Simulation summary

Within r2SCAN+U, the monoclinic La5Cr5O14 (100) surface in C2 is found to have a surface energy of 1.44 J/m^2.
Within r2SCAN+rVV10, monoclinic ThCu5Sb2 in P21/m (without spin polarization) is found to have a V/N of 17.6 Å^3/atom.
Within DFT (r2SCAN), Mn2SeS in Pmma is found to have a shear modulus of 13 GPa and a Young's modulus of 31 GPa.
Within DFT (r2SCAN), rhombohedral TiGe3N5 in R-3m is found to have a ρ of 5.20 g cm⁻³, an energy relative to competing phases of 108 meV atom⁻¹ and a cohesion energy of 4.93 eV per atom.
Sr5C2Te in Pmm2 was studied in DFT (r2SCAN), where its formation energy from the elements equals -0.53 eV per atom.
Within derived from the RPA on a second structure type (on r2SCAN's orbitals), hexagonal NaCdAs in P-62m is found to have an absolute RPA energy difference from the half-Heusler structure of 13 meV atom⁻¹.
CaAl2HfO6 in C2/c was studied in DFT (r2SCAN), where its total magnetic moment per atom equals 0.00 μ_B/atom.
monoclinic Li2TaO3 in P21/m was studied in DFT (r2SCAN), where its ρ equals 7.06 g cm⁻³, its energy relative to competing phases equals 111 meV atom⁻¹ and its cohesion energy equals 5.83 eV per atom.
monoclinic Y4FeAs4O in P21/m was studied in r2SCAN+rVV10 (remark: the magnetic order is undecided), where its largest local moment equals 3.01 μB, its spontaneous magnetization equals 0.00 T, its magnitude of the spin polarization at the Fermi level equals 0.00 % and its lowest energy among non-FM spin configurations, referenced to FM equals -63 meV per magnetic atom.
Within DFT (r2SCAN), Sr2MoOS3 in P1 is found to have a total magnetic moment per atom of 0.01 μ_B/atom.
Within r2SCAN+U, SrMnGe2O6 in C2/c is found to have a B0 of 102 GPa.
Within DFT (r2SCAN), tetragonal LaYTiO5 in P4/mmm is found to have a formation energy from the elements of -3.51 eV per atom.
Li(CF4)3(PF6) in R3 was studied in r2SCAN+rVV10, where its ρ equals 2.38 g cm⁻³ and its cohesion energy equals 4.24 eV per atom.
NiSi3 in P63/mcm was studied in DFT (r2SCAN), where its formation energy from the elements equals 0.28 eV per atom.
Within HSEsol, triclinic (NO2)Zr4(NO3)(PO4)(SO4)F11 in P1 is found to have a theoretical band gap of 4.41 eV.
Within r2SCAN+rVV10, Cr2SnTe5 in P21/m (remark: the magnetic order is undecided) is found to have a largest local moment of 3.12 μB, a spontaneous magnetization of 0.10 T, a magnitude of the spin polarization at the Fermi level of 8 % and a lowest energy among non-FM spin configurations, referenced to FM of -5 meV per magnetic atom.
Within DFT (r2SCAN), WReC2 in P63/mmc is found to have a formation energy from the elements of 0.05 eV per atom.
GeTeSe in I212121 was studied in r2SCAN+rVV10, where its ρ equals 5.03 g cm⁻³, its energy relative to competing phases equals 21 meV atom⁻¹ and its cohesion energy equals 3.24 eV per atom. Experiment gives GeTeSe (β) a density of 5.2 g/cm³ (phase obtained by shock compression).
Within DFT (r2SCAN), orthorhombic Ba2TiSiP4 in Cmc21 is found to have a ρ of 3.66 g cm⁻³, an energy relative to competing phases of 98 meV atom⁻¹ and a cohesion energy of 4.37 eV per atom.
Within DFT (r2SCAN), tetragonal ZrP2S6 in P42/m is found to have a shear modulus of 15 GPa and a Young's modulus of 37 GPa.
Within DFT (r2SCAN), the rhombohedral Y2Mn3Al (10-17) surface in R-3m is found to have a surface energy of 1.42 J/m^2.
tetragonal FeSe in I-4m2 was studied in DFT (r2SCAN), where its ρ equals 4.99 g cm⁻³ and its cohesion energy equals 3.88 eV per atom. Experimentally, FeSe (P4/nmm) has a density of 6.7 g/cm³ (300 K) and a cohesive energy of 707 kJ/mol (heats of formation).
Co3Sn3As4 in P21/c was studied in r2SCAN+rVV10 (remark: the magnetic order is undecided), where its total magnetic moment per atom equals 0.02 μ_B/atom.
Within DFT (r2SCAN), orthorhombic Sc3InN4 in Cmmm is found to have a ρ of 5.42 g cm⁻³ and a cohesion energy of 5.79 eV per atom.